Calculated properties

When a Ca2Ge(100)/AlSb(111)B junction, coincidence cell 2 is calculated with r²SCAN+rVV10 with HSE06 band edges, the barrier height for holes going from the film to the substrate is 0.756 eV and the barrier height for electrons going from the substrate to the film is -0.104 eV.
We ran r²SCAN+rVV10 with HSE06 band edges on a RuSe2(100)/SrO(100) junction and found that its barrier height for holes going from the film to the substrate is -0.198 eV and its barrier height for electrons going from the substrate to the film is -3.75 eV.
When a ferroelectric orthorhombic HfO2(210)/GdTaO4(001) junction is calculated with r²SCAN+rVV10 with HSE06 band edges (remark: 4f levels left out), the barrier height for holes going from the film to the substrate is 1.04 eV and the barrier height for electrons going from the substrate to the film is 1.48 eV.
We ran r²SCAN+rVV10 with HSE06 band edges on a Cu3NbS4(110)/rhombohedral BaTiO3(11-20) junction and found that its barrier height for holes going from the film to the substrate is 2.22 eV and its barrier height for electrons going from the substrate to the film is 1.13 eV.
When an AlInP2(112) [zincblende (110)]/LaVO4(010) junction is calculated with r²SCAN+rVV10 with HSE06 band edges, the barrier height for holes going from the film to the substrate is 3.35 eV and the barrier height for electrons going from the substrate to the film is 0.423 eV.
When P63/m Si3N4(11-20) on P42/mnm TiO2(110) is calculated with r²SCAN+rVV10 with HSE06 band edges, the barrier height for holes going from the film to the substrate is -0.362 eV and the barrier height for electrons going from the substrate to the film is 2.05 eV.
When a ZrSe3(001)/monoclinic Al2O3(100) junction is calculated with r²SCAN+rVV10 with HSE06 band edges, the barrier height for holes going from the film to the substrate is 1.95 eV and the barrier height for electrons going from the substrate to the film is -3.74 eV.
When a WS2(0001)/Cu2CdGeTe4(103) junction is calculated with r²SCAN+rVV10 with HSE06 band edges, the barrier height for holes going from the film to the substrate is -0.741 eV and the barrier height for electrons going from the substrate to the film is 0.238 eV.